Computed values

Formula & Symmetry & Case & Method & Remark & Defect formation energy [eV] \\
\hline
CdZnSSe & R3m, no. 160 & neutral vacant Cd site, 28-atom cell, from the pure elements & MACE-MPA-0 (machine-learned potential) & - & 2.54 \\
Sn3Si7 & Cm, no. 8 & neutral vacant Sn site (site 3 of 3), 30-atom cell, Sn-rich & optB86b-vdW & doubtful: it includes the strain energy of another functional's geometry & 2.15 \\
Cd2SbPS6 & - & neutral Sb-on-Cd antisite in a sheet, 30-atom cell, from the pure elements & RPBE & doubtful: it includes the strain energy of another functional's geometry & 1.76 \\
Si6Ge5Sn & P3m1, no. 156 & neutral Ge self-interstitial, 36-atom cell, from the pure elements & r2SCAN & doubtful: it includes the strain energy of another functional's geometry & 3.21 \\
D019 Ti3Ga & P63/mmc & neutral Ga vacancy, 24-atom cell, Ti-rich & r2SCAN & - & 2.81 \\
Ti2Ge2SeS & P4mm, no. 99 & neutral Ge antisite on the Ti site (next to 4 Ge, 1 S and 4 Se), 24-atom cell, from the pure elements & PBE & doubtful: it includes the strain energy of another functional's geometry & 3.85 \\
In4TeSeS2 & P3m1, no. 156 & neutral vacant Se site, 32-atom cell, from the pure elements & PBE+D4 & doubtful: it includes the strain energy of another functional's geometry & 2.31 \\
Ti2ZnSn & Pmmm, no. 47 & neutral vacant Zn site, 32-atom cell, from the pure elements & r2SCAN & doubtful: it includes the strain energy of another functional's geometry & 2.03 \\
Be12Ti & C2/m, no. 12 & neutral vacant Be site (10-fold site), 26-atom cell, Ti-rich & PBEsol & - & 1.59 \\
HfTiO4 & Pmn21 & neutral Hf vacancy, 24-atom cell, from the pure elements & PBEsol & doubtful: it includes the strain energy of another functional's geometry & 16.98 \\
GaAlNP & P3m1, no. 156 & neutral vacant Ga site (next to 1 N and 3 P), under -1% of biaxial strain in the (0001) plane (on the ordered crystal's own axes), 32-atom cell, from the pure elements & PBE & doubtful: it includes the strain energy of another functional's geometry & -1.16 \\
Mo4S5Se3 & P3m1, no. 156 & neutral Se antisite on the S site (site 4 of 5), 36-atom cell, from the pure elements & RPBE & doubtful: it includes the strain energy of another functional's geometry & 0.57 \\
Ga3AlAs4 & P3m1, no. 156 & neutral vacant As site (site 1 of 4), 32-atom cell, from the pure elements & PBE & doubtful & 3.58 \\
Sn2PbSeTe2 & P3m1 & neutral Sn vacancy (next to 6 Te), 24-atom cell, from the pure elements & PBEsol & - & 1.05 \\
CsLiH4SO5 & Cm, no. 8 & neutral vacant H site (site 2 of 3), 24-atom cell, from the pure elements & r2SCAN & doubtful: it includes the strain energy of another functional's geometry & 2.80 \\
Ga2AlP2As & Imm2, no. 44 & neutral vacant Ga site (next to 4 P), 30-atom cell, from the pure elements & LDA & doubtful: it includes the strain energy of another functional's geometry & 4.53 \\